First-principles data

MgHg₃S₄ (P3m1, no. 156) / PET-OMat-S (machine-learned potential) / VRH shear modulus G 16.95 GPa / E_VRH 45.72 GPa / elastic stiffness constant C11 73.01 GPa / elastic stiffness constant C12 41.16 GPa / elastic stiffness constant C13 35.91 GPa / elastic stiffness constant C33 82.30 GPa
Cd₂PtAg (Pmmm, no. 47) / HISS / theoretical band gap 0.0 eV
V₃Ir₅ (Amm2, no. 38) / MS-PBEl / formation enthalpy -0.5 eV per atom
Pb₂GeSi (P3m1, no. 156) / DFT-r2SCAN / volumetric mass density 7.174 g cm⁻³ / average nearest-neighbour interatomic distance 2.673 Å / lattice parameter a 4.001 Å / lattice constant c 17.20 Å / mean bond length between the Pb site and its 4 nearest neighbours 3.040 Å
Ti₄AuSiC₂ (P-6m2, no. 187) / DFT-PBEsol (remark: without LO-TO splitting) / highest-frequency Γ mode without LO–TO splitting 643 cm⁻¹
Ba₂CaNbO₆ (C2/m, no. 12), -4.5% uniaxial strain parallel to [100] / DFT-PBEsol (remark: without LO-TO splitting) / highest-frequency Γ mode without LO–TO splitting 747 cm⁻¹
Rb2NaP (P63/mmc), -0.75% biaxial strain in the (0001) plane / PET-OMAD-S (machine-learned potential) / strain-induced change in total energy 0.391 meV atom⁻¹ / mean in-plane stress σ_∥ (positive = tensile) -0.252 GPa
K₂CdSnS₄ (C2, no. 5), +1.6% uniaxial strain parallel to [010] / DFT-HSE06 / theoretical band gap 3.0 eV [observed: unstrained K2CdSnS4 (monoclinic): band gap 2.2 eV]
10H-zinc sulphide (P6₃mc, no. 186), biaxially strained by -2.4% in the (0001) plane / DFT-r2SCAN / strain perpendicular to the (0001) plane 1.526 %
Sn₃Ge₆Si (R3m, no. 160) / DFT-PBEsol / formation enthalpy 0.1 eV per atom
GaAl₄As₅ (I-4m2, no. 119) / DFT-r2SCAN (remark: without LO-TO splitting) / highest-frequency Γ mode without LO–TO splitting 396 cm⁻¹
ilmenite-type zinc metastannate (R-3, no. 148), biaxially strained by +1.5% in the (0001) plane / DFT-PBEsol / volume 12 Å³ per atom
InSb₃STe₅ (Cm, no. 8) / r2SCAN+D3(BJ) / lattice parameter a 20.39 Å / unit-cell parameter b 4.194 Å / lattice constant c 7.349 Å / volumetric mass density 6.115 g cm⁻³ / average nearest-neighbour interatomic distance 2.856 Å / β (conventional cell) 96.28 °
chalcopyrite silver aluminium selenide, -2% uniaxial strain parallel to [100] / DFT-PBEsol / lowest optical phonon frequency at Γ (imaginary shown as negative) 23.31 cm⁻¹
LaY2NC2 (P-3m1), -2% biaxial strain in the (0001) plane / DFT-PBEsol / volume 16 Å³ per atom
MgScAu2 (Fm-3m) / DFT-r2SCAN / volume 18 Å³ per atom
W₃CrSi₂C₆ (P3m1, no. 156) / DFT-r2SCAN / volumetric mass density 8.591 g cm⁻³ / average nearest-neighbour interatomic distance 1.956 Å / lattice parameter a 3.123 Å / lattice constant c 16.74 Å / mean bond length between the Cr site and its 4 nearest neighbours 1.962 Å
Ti2AlC (R-3m) / MS2 / density of electronic states g(E) within roughly 0.2 eV on either side of the Fermi level 0.335 states/eV per atom / average v_F 4.221 10⁵ m/s / relative energy vs. the P63/mmc polymorph 43.78 meV atom⁻¹
Cu4ZnAl (C2/m), +1.5% biaxial strain in the (100) plane, other dimensions held / DFT-HSE06 / density of electronic states g(E) within roughly 0.2 eV on either side of the Fermi level 0.219 states/eV per atom / strain-induced change in total energy 4.838 meV atom⁻¹ / mean in-plane stress σ_∥ (positive = tensile) 3.875 GPa
Cu₃AgCl₄ (I-42m, no. 121), biaxially strained by +0.8% in the (001) plane / evGW@r2SCAN / theoretical band gap 2.2 eV
Ba2SrMg (F-43m) / MACE-MPA-0 (machine-learned potential) / formation enthalpy 0.1 eV per atom
B11 TiAu, +3.38% shear, axes [110] and [001] / DFT-HSE06 / theoretical band gap 0.0 eV
RbCa2Cl5 (Immm), at 1.5 GPa / DFT-HSE06 / theoretical band gap 6.2 eV
CaAgRhH₆ (F-43m, no. 216), +1.5% strain along the [001] axis, no transverse cell relaxation / DFT (LDA) / strain-induced change in total energy 0.683 meV atom⁻¹ / uniaxial stress (+ tensile, − compressive) 1.640 GPa